Calculated properties

r2SCAN predicts that the Ti_Co defect in C15 TaCo2 (No. 227) (substitution level 1/16) has a density of states within about 0.4 eV of the Fermi level of 1.026 states/eV per atom, a spin polarisation near the Fermi level of 0.28 %, a net spin moment of the cell of 23.27 μB and a largest spin moment on one atom of 1.516 μB.